Computed values

Crystal	Space group	System	Method	Remark	Result
magnesium aluminium oxide	No. 74	-1.2% equibiaxial strain in (010)	rigid-ion Morse (force field)	-	energy relative to the unstrained cell 3.648 meV/atom; mean in-plane stress, positive in tension -5.386 GPa
zinc-blende HgSe	F-43m	+4.5% biaxial strain in the (001) plane	PET-OMAD-S (machine-learned potential)	-	energy relative to the unstrained cell 11.61 meV/atom; mean in-plane stress, positive in tension 1.421 GPa
GeSi5	C2/m	-3% uniaxial strain along [010]	LDA	-	energy relative to the unstrained cell 9.862 meV/atom; uniaxial stress, positive in tension -5.285 GPa
GeSb2S4	R3m	-0.8% biaxial strain in the (0001) plane	LDA	-	energy relative to the unstrained cell 1.011 meV/atom; mean in-plane stress, positive in tension -0.949 GPa
BaSrF2Cl2	No. 74	-1% uniaxial strain parallel to [010]	PET-MAD-S 1.6 (machine-learned potential)	-	energy relative to the unstrained cell 0.392 meV/atom; uniaxial stress, positive in tension -0.588 GPa
ZB indium monophosphide	-	-0.75% uniaxial strain parallel to [110]	Vashishta (force field)	-	energy relative to the unstrained cell 0.373 meV/atom; uniaxial stress, positive in tension -0.632 GPa
Ta3AlC2 MAX phase	-	biaxially strained by +3.6% in the (0001) plane, cell otherwise fixed	MACE-MPA-0 (machine-learned potential)	-	energy relative to the unstrained cell 55.55 meV/atom; mean in-plane stress, positive in tension 16.88 GPa
La2Mn2I	No. 187	+4.5% shear, axes [1-100] and [0001]	PET-OMAD-S (machine-learned potential)	-	energy relative to the unstrained cell 5.089 meV/atom; shear stress 1.539 GPa
La3YO6	No. 6	-1.5% equibiaxial strain in (001)	SevenNet-0 (machine-learned potential)	-	energy relative to the unstrained cell 1.659 meV/atom; mean in-plane stress, positive in tension -1.167 GPa
BaSb2	No. 11	+3% equibiaxial strain in (001)	PET-OMat-S (machine-learned potential)	-	energy relative to the unstrained cell 7.997 meV/atom; mean in-plane stress, positive in tension 1.185 GPa
Li2TaNbO6	No. 5	-0.5% uniaxial strain parallel to [001]	SevenNet-l3i5 (machine-learned potential)	-	energy relative to the unstrained cell 0.092 meV/atom; uniaxial stress, positive in tension -0.460 GPa
Ge3Sb2S3Te3	No. 8	-0.75% equibiaxial strain in (100)	GGA-PBEsol	-	energy relative to the unstrained cell 0.875 meV/atom; mean in-plane stress, positive in tension -0.621 GPa
W2MoSi6	C222	+0.5% biaxial strain in the (001) plane	PET-OMAD-S (machine-learned potential)	-	energy relative to the unstrained cell 0.765 meV/atom; mean in-plane stress, positive in tension 1.833 GPa
TaTi4C5	No. 166	+3% uniaxial strain parallel to [0001]	PET-MAD-S 1.6 (machine-learned potential)	-	energy relative to the unstrained cell 11.09 meV/atom; uniaxial stress, positive in tension 11.73 GPa
Na2Be2O3	No. 14	+1.12% shear, axes [001] and [010]	GGA-PBEsol	-	energy relative to the unstrained cell 0.307 meV/atom; shear stress 0.953 GPa
Zn2NCl	No. 156	biaxially strained by +3% in the (0001) plane, cell otherwise fixed	PBE+D3(BJ)	-	energy relative to the unstrained cell 16.85 meV/atom; mean in-plane stress, positive in tension 5.142 GPa
La2Mn3Ir3Ge4	P2/m	+1.5% biaxial strain in the (001) plane, other dimensions held	GGA-PBEsol	doubtful	energy relative to the unstrained cell 7.737 meV/atom
KNaH2	No. 123	+3% shear, axes [110] and [001]	RPBE+D3	-	energy relative to the unstrained cell 0.715 meV/atom; shear stress 0.410 GPa
Co3NiCu4	No. 5	-1% equibiaxial strain in (100)	MACE-MPA-0 (machine-learned potential)	-	energy relative to the unstrained cell 2.599 meV/atom; mean in-plane stress, positive in tension -3.735 GPa
HfTaAl3C4	No. 187	uniaxially strained by +1.6% along [1-100], zero transverse strain	SevenNet-l3i5 (machine-learned potential)	-	energy relative to the unstrained cell 3.230 meV/atom; uniaxial stress, positive in tension 5.567 GPa
Cd4S3Se	No. 25	+1.6% equibiaxial strain in (001)	GGA-PBE	-	energy relative to the unstrained cell 1.918 meV/atom; mean in-plane stress, positive in tension 0.708 GPa
CaGa2As2	No. 166	uniaxially strained by +2% along [11-20], zero transverse strain	GGA-PBE	-	energy relative to the unstrained cell 2.885 meV/atom; uniaxial stress, positive in tension 2.056 GPa
MgZn6O7	C2/m	+2.4% uniaxial strain along [010]	GGA-PBEsol	-	energy relative to the unstrained cell 3.305 meV/atom; uniaxial stress, positive in tension 4.619 GPa
Ba2Ag2PBi	P-6m2	+1.5% biaxial strain in the (11-20) plane	GGA-PBEsol	-	energy relative to the unstrained cell 2.931 meV/atom; mean in-plane stress, positive in tension 1.050 GPa
SnSi7	No. 6	biaxially strained by -1.5% in the (001) plane, cell otherwise fixed	PET-MAD-S 1.6 (machine-learned potential)	-	energy relative to the unstrained cell 5.741 meV/atom; mean in-plane stress, positive in tension -2.909 GPa
TaNbP2	No. 5	biaxially strained by +1% in the (010) plane, cell otherwise fixed	LDA	-	energy relative to the unstrained cell 5.236 meV/atom; mean in-plane stress, positive in tension 5.351 GPa
Pt2Si3	No. 194	+0.8% equibiaxial strain in (0001)	MACE-MPA-0 (machine-learned potential)	-	energy relative to the unstrained cell 1.726 meV/atom; mean in-plane stress, positive in tension 2.141 GPa
MnFe2Co	No. 65	+3% equibiaxial strain in (100)	PET-OMat-S (machine-learned potential)	-	energy relative to the unstrained cell 13.92 meV/atom; mean in-plane stress, positive in tension 6.504 GPa
ScInO3	No. 161	-4.5% equibiaxial strain in (0001)	GGA-PBE	-	energy relative to the unstrained cell 52.30 meV/atom; mean in-plane stress, positive in tension -15.23 GPa
Si6GeSn5	P3m1	-3% biaxial strain in the (0001) plane	MS2	-	energy relative to the unstrained cell 25.00 meV/atom; mean in-plane stress, positive in tension -5.165 GPa
TaWSe4	No. 12	+2% uniaxial strain parallel to [001]	PBE+D3(BJ)	-	energy relative to the unstrained cell 3.811 meV/atom; uniaxial stress, positive in tension 3.122 GPa
MnFePtCo	No. 99	-4.5% uniaxial strain parallel to [001]	CHGNet 0.3.0 (machine-learned potential)	-	energy relative to the unstrained cell 3.434 meV/atom; uniaxial stress, positive in tension -1.504 GPa